Simulation summary

When the Ba-Ca-Ag-Sn compound Ba$_3$CaAg$_4$Sn$_4$ [#5] is calculated with MS2 (remark: doubtful: it includes the strain energy of another functional's geometry), the enthalpy of mixing ΔH$_{mix}$ from the Imm2 end members BaAgSn and CaAgSn is 12.20 meV/atom.